When FeLiSiO4 in C222_1 is calculated with HSE, the calculated smallest valence-to-conduction band separation at the same k-point is 4.51 eV.
When ClF (chlorine monofluoride) in Cmc2_1 is calculated with HSE, the calculated smallest valence-to-conduction band separation at the same k-point is 3.91 eV.